First-principles data

Calculations on scandium incorporated on the zirconium sublattice (ScZr) (3-fold site) in AlZr$_{3}$C$_{2}$ MAX phase (16.7% Sc doping) with r²SCAN+SOC yield a mean density of states in a window of roughly ±0.4 eV centred on E$_{F}$ of 0.345 states/eV per atom.
With r²SCAN+D3(BJ), we obtain for a sheet of MoReS4 (Cm) (2 layers) an energy of cleavage of 0.48 J m⁻².
With r2SCAN, we obtain for a (110) slab of tetragonal MoW$_{2}$Ta (P4mm) (6.7 Å thick film) a mean density of states in a window of roughly ±0.2 eV centred on E$_{F}$ of 0.933 states/eV per atom.
Calculations on sulfur incorporated on the oxygen sublattice (SO) in inverse perovskite Sr$_{3}$GeO (Pnma) (substitution level 1/8) with r²SCAN+D3(BJ)-ATM yield a ΔE$_{sub}$ of 2.28 eV.
Calculations on monoclinic Ga$_{5}$InPAs$_{5}$ (Cm) with r2SCAN yield an average distance between Ga and its 4 nearest neighbours of 2.453 angstrom.
Calculations on a neutral Mo vacancy (next to 10 Mo and 4 Ta) in Ta2Mo5 (R-3m) (28-atom cell) with LDA yield a mean density of states in a window of roughly ±0.4 eV centred on E$_{F}$ of 0.626 states/eV per atom.
Calculations on Ag2BiInS4 (Pmn21) with PET-MAD-S 1.6 (machine-learned potential) yield a B$_{0}$ of 39 GPa.
Calculations on Si substituting for Sb in Hf4C2SbTe (P-6m2) (1 in 4) with PBEsol yield a ΔE$_{sub}$ of 0.26 eV.
With BEEF-vdW, we obtain for the (110) surface of Tl2Se5 (C2/m) (12.3 Å film) (remark: doubtful: it includes the strain energy of another functional's geometry) a γ$_{surf}$ of 0.18 J m⁻².
Calculations on Si substituting for Al in GaAlS2Se (Cm) (1 in 6) with LDA (remark: doubtful: it includes the strain energy of another functional's geometry) yield a ΔE$_{sub}$ of 2.69 eV.
Calculations on a (10$\bar{1}$0) slab of trigonal GaCu$_{4}$Pd$_{7}$ (P$\bar{3}$m1) (3.7 Å thick film) with HSE06 yield a mean density of states in a window of roughly ±0.2 eV centred on E$_{F}$ of 0.311 states/eV per atom.
With PBEsol, we obtain for a (101) slab of tetragonal Co$_{4}$Fe$_{2}$CGe$_{2}$ (I4/mmm) (4.1 Å thick film) a mean density of states in a window of roughly ±0.2 eV centred on E$_{F}$ of 1.034 states/eV per atom, a spin polarization near the Fermi level of -43.61 % and a largest atomic spin magnetic moment of 2.241 Bohr magnetons.
With HSE03, we obtain for a (010) slab of orthorhombic Sn$_{2}$Se$_{3}$ (Pnma) (8.0 Å thick film) (remark: doubtful: the cells may differ in a second way, such as a distortion that only some of them made, so their differences needn't come from the stated change) a computed lowest direct bandgap of 2.232 eV.
Calculations on the (100) surface of TiRhPtZn (I-4m2) (6.0 Å film) with HISS (remark: doubtful: it includes the strain energy of another functional's geometry) yield a γ$_{surf}$ of 2.51 J m⁻².
Calculations on cubic ZnAuLaCa (F$\bar{4}$3m) with OFR2 (remark: doubtful: it includes the strain energy of another functional's geometry) yield a heat of formation of -0.54 eV/atom.
With optB86b-vdW, we obtain for a (11$\bar{2}$0) slab of rhombohedral Sc$_{2}$CSe (R3m) (5.6 Å thick film) (remark: doubtful: it includes the strain energy of another functional's geometry) a γ$_{surf}$ of 0.94 J m⁻².
Calculations on antimony incorporated on the tungsten sublattice (SbW) in orthorhombic WBa$_{2}$O$_{5}$ (Pnma) (substitution level 1/4) with r2SCAN yield a net μ$_{spin}$ per cell of 1 Bohr magnetons and a largest atomic spin magnetic moment of 0.243 Bohr magnetons.
With PBEsol, we obtain for a neutral oxygen interstitial (O$_{\mathrm{i}}$) in rhombohedral Ga$_{2}$CaAs$_{2}$O$_{7}$ (R32) (36-atom supercell) a computed largest energy gap near the Fermi level of 3.406 eV and a computed highest occupied to lowest unoccupied eigenvalue gap of 3.406 eV.
Calculations on a slab cut parallel to the (110) plane of In$_{2}$Pd$_{3}$Sb (with a thickness of about 12 Å, orientation given in the ordered crystal's own axes) with PBEsol yield a work function φ of 4.48 eV.
Calculations on galena (PbS) with MS1 yield a R at 589 nm of 47.15 %, a refractive index at 589 nm of 5.228, an absorption index k at 589 nm of 0.882, a refractive index at 193 nm of 0.981 and an absorption index k at 193 nm of 1.586. Experimentally, it has a refractive index of 4.19 (at 6000 nm).
With r2SCAN, we obtain for cobalt incorporated on the rhodium sublattice (CoRh) in tetragonal PtRh$_{2}$Cr (P4/mmm) (substitution level 1/16) (remark: doubtful) a lattice parameter along the a axis of 3.810 angstrom, a c lattice constant of 3.822 angstrom, a mean dopant–neighbour distance over the 12 closest atoms of 2.682 angstrom and a change in average atomic volume of -0.307 %.
With r2SCAN, we obtain for the neutral nickel vacancy (VNi) (site 3 of 3) in tetragonal InZn$_{4}$Ni$_{5}$ (P4/mmm) (40-atom supercell) a mean outward displacement of first-shell atoms from the defect site of -0.035 angstrom and a maximum host-atom displacement of 0.093 angstrom.
Calculations on tetragonal MoUN$_{4}$ (P4/mmm) with PBEsol+SOC yield an average volume per atom of 10.7 Å³/atom.
With r2SCAN, we obtain for Co substituting for Mo (12-fold site) in Mo3B2 (P4/mbm) (1 in 18) a mean density of states in a window of roughly ±0.4 eV centred on E$_{F}$ of 0.492 states/eV per atom.
Calculations on HfTiGe (I4/mmm) with MACE-MPA-0 (machine-learned potential) (remark: without LO-TO splitting) yield a highest optical phonon frequency at Γ of 292 1/cm.
Calculations on A15 AuV$_{3}$ with PBEsol+DMFT yield a maximum PM-phase persistent d-shell moment of 0.543 Bohr magnetons and a maximum equal-time d-shell moment of 1.992 Bohr magnetons.
Calculations on a neutral Ba vacancy in BaLa2FeS5 (I4/mcm) (36-atom cell, from the pure elements) with MACE-MPA-0 (machine-learned potential) yield an E$_{f}$ of 4.77 eV.
Calculations on a (100) slab of tetragonal Co$_{5}$Fe$_{2}$Ti (I4/mmm) (5.8 Å thick film) with PBEsol (remark: doubtful) yield a magnetization M of 1.47 μ_B/atom.
With PBEsol, we obtain for a (110) slab of tetragonal Cu$_{3}$NiCo (I4mm) (5.3 Å thick film) a magnetization M of 0.48 μ_B/atom.
Calculations on fluorine incorporated on the oxygen sublattice (FO) in ilmenite SnCdO$_{3}$ (substitution level 1/24) with PBEsol yield a ΔE$_{sub}$ of -0.47 eV.
With DD-RSH-CAM, we obtain for silicon incorporated on the phosphorus sublattice (SiP) (site 4 of 4) in trigonal Al$_{3}$In$_{3}$P$_{4}$As$_{2}$ (P3m1) (substitution level 1/12) a computed largest energy gap near the Fermi level of 1.334 eV and a computed highest occupied to lowest unoccupied eigenvalue gap of 0.000 eV.
Calculations on iridium incorporated on the niobium sublattice (IrNb) (6-fold site) in Dion–Jacobson phase Nb$_{3}$Sr$_{2}$CsO$_{10}$ (substitution level 1/6) with PBEsol yield a ΔE$_{sub}$ of 7.35 eV.